DFT results

Q: What does mBEEF give for a Cd(Ag) center in Ag2HgGeSe3Te in Cm (1/8 substitution) (remark: doubtful: it includes the strain energy of another functional's geometry)?
A: The ΔE_sub is -0.5 eV.

Q: What does OFR2 give for a Zr(Sc) center in Fr2RbScF6 in Fm-3m (1/4 substitution) (remark: doubtful: it includes the strain energy of another functional's geometry)?
A: The ΔE_sub is 3.0 eV.

Q: What does r2SCAN give for Zn substituting for Si (3-fold site) in Yb3Si5 in P31m (1 in 15)?
A: The ΔE_sub is 0.7 eV.

Q: What does r2SCAN+rVV10 give for a Pt(Pd) center (4-fold site) in Pd3Te4 in I41/amd (1/12 substitution)?
A: The ΔE_sub is 0.1 eV.

Task: estimate the r2SCAN+rVV10 result for a N(O) center in CuAuO2 in P63/mmc (1/16 substitution) (remark: doubtful: it includes the strain energy of another functional's geometry).
Answer: ΔE_sub 3.1 eV

Q: What does optB88-vdW give for a Ga(Al) center in Ba2WAlO6 in Fm-3m (1/4 substitution) (remark: doubtful: it includes the strain energy of another functional's geometry)?
A: The ΔE_sub is 3.3 eV.

Task: estimate the SevenNet-l3i5 (machine-learned potential) result for a Mg(Li) center in LiTiIrSi in F-43m (1/16 substitution).
Answer: ΔE_sub 0.8 eV

Q: What does PBEsol give for a F(O) center (4-fold site) in CaCu2O3 in Pmmn (1/24 substitution)?
A: The ΔE_sub is -0.6 eV.